Compound	Symmetry	Case	Theory	Remark	Result
A15 Nb₃Te	-	r2SCAN-optimized geometry	LAK	-	product ρλ of resistivity and mean free path (constant mean free path) 13.3 ×10⁻¹⁶ Ω m²
MgNi6Ge6	P6/mmm	r2SCAN structure	r²SCAN	-	product ρλ of resistivity and mean free path (constant mean free path, along a) 19.8 ×10⁻¹⁶ Ω m²; product ρλ of resistivity and mean free path (constant mean free path, along c) 7.81 ×10⁻¹⁶ Ω m²; product ρλ of resistivity and mean free path (constant mean free path, from the conductivity's mean over directions) 13.1 ×10⁻¹⁶ Ω m²
Pd3Tl2Se2	R-3m	r2SCAN structure	GGA-PBEsol	-	product ρλ of resistivity and mean free path (constant mean free path, along a) 21.2 ×10⁻¹⁶ Ω m²; product ρλ of resistivity and mean free path (constant mean free path, along c) 22.5 ×10⁻¹⁶ Ω m²; product ρλ of resistivity and mean free path (constant mean free path, from the conductivity's mean over directions) 21.6 ×10⁻¹⁶ Ω m²
Rh₂Y	Fd-3m	r2SCAN-optimized geometry	HSE06	-	product ρλ of resistivity and mean free path (constant mean free path) 15.8 ×10⁻¹⁶ Ω m²
SrAg2Si2	I4/mmm	-	r²SCAN	not checked against measurements	product ρλ of resistivity and mean free path (constant mean free path, along a) 17.5 ×10⁻¹⁶ Ω m²; product ρλ of resistivity and mean free path (constant mean free path, along c) 12.5 ×10⁻¹⁶ Ω m²; product ρλ of resistivity and mean free path (constant mean free path, averaged over directions) 15.4 ×10⁻¹⁶ Ω m²
ScGe2	Cmcm	r2SCAN structure, axes c < a < b	HSE06	-	product ρλ of resistivity and mean free path (constant mean free path, along a) 12.8 ×10⁻¹⁶ Ω m²; product ρλ of resistivity and mean free path (constant mean free path, along b) 19.4 ×10⁻¹⁶ Ω m²; product ρλ of resistivity and mean free path (constant mean free path, along c) 9.53 ×10⁻¹⁶ Ω m²; product ρλ of resistivity and mean free path (constant mean free path, from the conductivity's mean over directions) 12.8 ×10⁻¹⁶ Ω m²
B₂Ni₂Y	C2/c	r2SCAN-relaxed structure, b < c < a	HSE06	-	product ρλ of resistivity and mean free path (constant mean free path, from the conductivity's mean over directions) 15.8 ×10⁻¹⁶ Ω m²
TaReSi	P-62m	r2SCAN structure	r²SCAN	-	product ρλ of resistivity and mean free path (constant mean free path, along a) 20.9 ×10⁻¹⁶ Ω m²; product ρλ of resistivity and mean free path (constant mean free path, along c) 12.0 ×10⁻¹⁶ Ω m²; product ρλ of resistivity and mean free path (constant mean free path, from the conductivity's mean over directions) 16.8 ×10⁻¹⁶ Ω m²
L12 Rh₃Zr	Pm-3m	-	r²SCAN	not checked against measurements	product ρλ of resistivity and mean free path (constant mean free path) 7.35 ×10⁻¹⁶ Ω m²
NbPd₂	Immm	-	r²SCAN	not checked against measurements	product ρλ of resistivity and mean free path (constant mean free path, along a) 6.09 ×10⁻¹⁶ Ω m²; product ρλ of resistivity and mean free path (constant mean free path, along b) 8.05 ×10⁻¹⁶ Ω m²; product ρλ of resistivity and mean free path (constant mean free path, along c) 15.4 ×10⁻¹⁶ Ω m²; product ρλ of resistivity and mean free path (constant mean free path, averaged over directions) 8.49 ×10⁻¹⁶ Ω m²
B₂CNi₂Y	I4/mmm	r2SCAN-optimized geometry	GGA-PBEsol	-	product ρλ of resistivity and mean free path (constant mean free path, along a) 9.52 ×10⁻¹⁶ Ω m²; product ρλ of resistivity and mean free path (constant mean free path, along c) 11.3 ×10⁻¹⁶ Ω m²; product ρλ of resistivity and mean free path (constant mean free path, from the conductivity's mean over directions) 10.1 ×10⁻¹⁶ Ω m²
Cd₃In	Pm-3m	-	TASK	not checked against measurements; the lattice has imaginary phonons at 295 K in one or more functionals	product ρλ of resistivity and mean free path (constant mean free path) 8.59 ×10⁻¹⁶ Ω m²
CaIn	I4/mmm	r2SCAN-optimized geometry	r2SCAN with spin–orbit coupling	-	product ρλ of resistivity and mean free path (constant mean free path, along a) 37.5 ×10⁻¹⁶ Ω m²; product ρλ of resistivity and mean free path (constant mean free path, along c) 11.0 ×10⁻¹⁶ Ω m²; product ρλ of resistivity and mean free path (constant mean free path, from the conductivity's mean over directions) 20.8 ×10⁻¹⁶ Ω m²
Ba₃Ge₂N₂	P2₁/m	geometry optimized at the r²SCAN level, axis convention b < a < c	r²SCAN	without dispersion, so weakly bound layers or chains may lie too far apart	product ρλ of resistivity and mean free path (constant mean free path, from the conductivity's mean over directions) 56.7 ×10⁻¹⁶ Ω m²
CsCu₄S₃	P4/mmm	r2SCAN-optimized geometry	r²SCAN	-	product ρλ of resistivity and mean free path (constant mean free path, along a) 21.6 ×10⁻¹⁶ Ω m²; product ρλ of resistivity and mean free path (constant mean free path, along c) 213 ×10⁻¹⁶ Ω m²; product ρλ of resistivity and mean free path (constant mean free path, from the conductivity's mean over directions) 30.8 ×10⁻¹⁶ Ω m²
LuHCl	R-3m	r2SCAN structure	LAK	without dispersion, so weakly bound layers or chains may lie too far apart	product ρλ of resistivity and mean free path (constant mean free path, along a) 61.1 ×10⁻¹⁶ Ω m²; product ρλ of resistivity and mean free path (constant mean free path, along c) 981 ×10⁻¹⁶ Ω m²; product ρλ of resistivity and mean free path (constant mean free path, from the conductivity's mean over directions) 88.9 ×10⁻¹⁶ Ω m²
AgLuSn	P-62m	r2SCAN-optimized geometry	r2SCAN with spin–orbit coupling	-	product ρλ of resistivity and mean free path (constant mean free path, along a) 101 ×10⁻¹⁶ Ω m²; product ρλ of resistivity and mean free path (constant mean free path, along c) 47.1 ×10⁻¹⁶ Ω m²; product ρλ of resistivity and mean free path (constant mean free path, from the conductivity's mean over directions) 73.2 ×10⁻¹⁶ Ω m²
ReSi	P2₁3	r2SCAN-optimized geometry	LAK	-	product ρλ of resistivity and mean free path (constant mean free path) 13.1 ×10⁻¹⁶ Ω m²
Mg3Pd	P63/mmc	r2SCAN structure	LAK	-	product ρλ of resistivity and mean free path (constant mean free path, along a) 10.0 ×10⁻¹⁶ Ω m²; product ρλ of resistivity and mean free path (constant mean free path, along c) 8.82 ×10⁻¹⁶ Ω m²; product ρλ of resistivity and mean free path (constant mean free path, from the conductivity's mean over directions) 9.58 ×10⁻¹⁶ Ω m²
Lu4NiGa12	Im-3m	r2SCAN structure	r2SCAN with spin–orbit coupling	-	product ρλ of resistivity and mean free path (constant mean free path) 34.1 ×10⁻¹⁶ Ω m²
CNi₃	R-3c	r2SCAN-optimized geometry	r²SCAN	-	product ρλ of resistivity and mean free path (constant mean free path, along a) 11.7 ×10⁻¹⁶ Ω m²; product ρλ of resistivity and mean free path (constant mean free path, along c) 9.01 ×10⁻¹⁶ Ω m²; product ρλ of resistivity and mean free path (constant mean free path, from the conductivity's mean over directions) 10.6 ×10⁻¹⁶ Ω m²
AgBi₆S₉	C2/m	geometry optimized at the r²SCAN level, axis convention b < a < c	r2SCAN with spin–orbit coupling	without dispersion, so weakly bound layers or chains may lie too far apart	product ρλ of resistivity and mean free path (constant mean free path, from the conductivity's mean over directions) 84.9 ×10⁻¹⁶ Ω m²
θ-NTa	P-6m2	-	RPBE	not checked against measurements	product ρλ of resistivity and mean free path (constant mean free path, along a) 173 ×10⁻¹⁶ Ω m²; product ρλ of resistivity and mean free path (constant mean free path, along c) 312 ×10⁻¹⁶ Ω m²; product ρλ of resistivity and mean free path (constant mean free path, averaged over directions) 204 ×10⁻¹⁶ Ω m²
HfVSi	P4/nmm	r2SCAN structure	r²SCAN	-	product ρλ of resistivity and mean free path (constant mean free path, along a) 13.4 ×10⁻¹⁶ Ω m²; product ρλ of resistivity and mean free path (constant mean free path, along c) 31.0 ×10⁻¹⁶ Ω m²; product ρλ of resistivity and mean free path (constant mean free path, from the conductivity's mean over directions) 16.5 ×10⁻¹⁶ Ω m²